First-principles data

* gas-phase dissociative ionization e⁻ + InBr3(NCMe) → InBr2(NCMe)⁺ + Br + 2 e⁻, NCMe: acetonitrile: r²SCAN-D4//ωB97X-D3(BJ) (remark: not checked against measurements) reaction threshold energy from thermochemistry at 0 K 9.97 eV